Computed values

formula & case & functional & shortest carbon-ruthenium distance [angstrom] & net Bader charge of the C solute atom [e] & expansion normal to the boundary relative to the clean boundary [angstrom] \\
\hline
C at the (11-21)[1-100] symmetric tilt grain boundary in hcp Ru & interstitial, 2.39 solute atoms per nm² & r²SCAN & 1.93 & -0.87 & 0.13 \\